* magnesium oxide, substitutional manganese impurity at the magnesium site, charge +1, spin 2, about D4h symmetry, nucleus: Mg with 6 O at 2.07 to 2.11 Å, 4.24 Å from the atom with the most spin, mean of 2 alike: PBEsol on HSE06 geometries (remark: the isotropic part lacks core polarization) ²⁵Mg isotropic hyperfine coupling constant -0.88 MHz, ²⁵Mg axial hyperfine parameter b (A∥ = a + 2b) -0.12 MHz